{"formula": "trigonal BaBi₂O₆", "sg": "No. 162", "case": "(11-20) facet, t_film = 5.6 Å", "xc": "N12-SX", "CBM depth below vacuum [eV]": 5.3}
{"formula": "In4AlN5", "sg": "Cm", "case": "(010) surface, 3.4 Å film", "xc": "DFT (PBEsol)", "remark": "doubtful: the cells may differ in a second way, such as a distortion that only some of them made, so their differences needn't come from the stated change", "CBM depth below vacuum [eV]": 4.1}
{"formula": "monoclinic CsMgInAs₂", "sg": "No. 12", "case": "(010) facet, t_film = 8.8 Å", "xc": "DFT (r2SCAN)", "CBM depth below vacuum [eV]": 2.9}
{"formula": "Cs₂NaScH₆", "case": "film with its surfaces parallel to the (110) planes, thickness: approx. 9 Å", "xc": "mBEEF", "CBM depth below vacuum [eV]": 2.1}
{"formula": "Zr2TiO6", "sg": "P42/mnm", "case": "(100) surface, 4.8 Å film", "xc": "DFT (PBEsol)", "CBM depth below vacuum [eV]": 3.9}
{"formula": "α-GaBr₂", "sg": "No. 52", "case": "(001) facet, t_film = 10.0 Å", "xc": "WC", "CBM depth below vacuum [eV]": 3.2}
{"formula": "monoclinic Cd₃ZnS₃Se", "sg": "No. 8", "case": "(010) facet, t_film = 10.2 Å", "xc": "DFT (r2SCAN)", "CBM depth below vacuum [eV]": 4.0}
{"formula": "Mo₂Se₃Te", "case": "neutral Se-on-Te antisite (SeTe) in a sheet, 36-atom simulation cell", "xc": "hybrid DFT (HSE06)", "remark": "doubtful", "CBM depth below vacuum [eV]": 4.0}